First-principles data

When Ni3Mn2O6 (space group C2) is calculated with r2SCAN+U, the ρ is 5.69 g cm⁻³ and the decomposition energy (negative if stable) is 68 meV per atom. When GaV₆Sb (space group Pm-3, #200) is calculated with r²SCAN, the ρ is 7.29 g cm⁻³, the E_coh per atom is 4.41 eV per atom and the density of states at the Fermi level is 1.29 per eV per atom. We ran r²SCAN on Ni₁₄Lu₂As₃ (space group R32, #155) and found that its ρ is 9.80 g cm⁻³, its decomposition energy (negative if stable) is 97 meV per atom, its E_coh per atom is 4.65 eV per atom and its density of states at the Fermi level is 0.83 per eV per atom. When VSCl (space group P-3m1, #164) is calculated with r2SCAN+rVV10, the ρ is 3.27 g cm⁻³, the decomposition energy (negative if stable) is 68 meV per atom and the E_coh per atom is 4.49 eV per atom.